Q: What does PET-MAD-S 1.6+D3(BJ) (machine-learned potential) give for Y3InGa3AlN8 (space group Pm)?
A: The atomic volume is 14.1 Å^3/atom.

Q: What does MACE-MPA-0 (machine-learned potential) give for TiNb (space group Pm-3m)?
A: The atomic volume is 17.6 Å^3/atom.